First-principles data

Cd5Se4Te (space group R3m)
functional: r²SCAN+SOC
E_form: -0.71 eV atom⁻¹